DFT results

According to PBEsol+DMFT, Cr₂Ru₃Sn (P4/mmm, no. 123) (lattice parameters set to Cr₂Ru₃Al values) has a largest local d moment surviving at long times in the paramagnet of 1.126 μ_B, a largest instantaneous d-shell magnetic moment of 2.273 μ_B and a ratio of the quasiparticle effective mass to the band mass of 1.830.